Simulation summary

GaZnAgS3 (space group Cm) by DFT-r2SCAN → largest ωLO among the polar modes 410 1/cm
Ca3P4 (space group Fdd2), electrons by r2SCAN + SOC (remark: The undoped crystal's own electrons and holes change the coefficient by 10 μV/K or more up to 10¹⁸ per cm³ at 900 K, and the second set's often at heavier doping and lower temperature too. Those values hang on the gap, and on giving electrons and holes the same relaxation time. r2SCAN usually makes a gap too narrow. HSE06 gives these bands a gap of 1.47 eV) → Seebeck coefficient S at T = 900 K and doping concentration 1e+18 cm⁻³ -580 μV K⁻¹, Seebeck coefficient S at T = 900 K and doping concentration 1e+19 cm⁻³ -500 μV K⁻¹, Seebeck coefficient S at T = 900 K and doping concentration 1e+20 cm⁻³ -305 μV K⁻¹, Seebeck coefficient S at T = 900 K and doping concentration 1e+21 cm⁻³ -120 μV K⁻¹
NdKTe2 (space group R-3m) by DFT-HSE06 → σ/τ (undoped, 900 K) 0.00010 ×10¹⁸ per Ω m s
Cr2InMnO6 (space group P1) by r2SCAN+U and HSE06 (remark: signs depend on the cell's orientation) → piezoelectric matrix element e21 (stress-charge form) -0.09 C/m², piezoelectric matrix element e22 (stress-charge form) 0.05 C/m², piezoelectric matrix element e23 (stress-charge form) -0.14 C/m², piezoelectric matrix element e24 (stress-charge form) 0.09 C/m², piezoelectric matrix element e25 (stress-charge form) 0.11 C/m², piezoelectric matrix element e26 (stress-charge form) 0.38 C/m²